With LDA, we obtain for RhSeSO8 (space group Cm) a maximum local spin moment of 0.514 μB.